Simulation summary

SiC (#65), at a pressure of 2 GPa; r2SCAN+D3(BJ); longest C bond length in the first coordination shell 1.368 Å; change in cell volume -1.807 %
Ge3Si6C (Cm), +1.5% uniaxial strain along [001]; r2SCAN; longest C bond length in the first coordination shell 2.171 Å; mean transverse normal strain -0.241 %
Ti6Al3C2N (Cm), -1.2% biaxial strain in the (010) plane; r2SCAN; longest C bond length in the first coordination shell 2.102 Å; lattice strain perpendicular to the (010) planes 0.567 %
ZrSi₂C₃ (#44); HSE06; longest C bond length in the first coordination shell 2.144 Å
Sn₃Si₆C (#44), biaxial ε∥ = +1%, (001) plane; PBEsol; longest C bond length in the first coordination shell 2.302 Å; lattice strain perpendicular to the (001) planes -0.873 %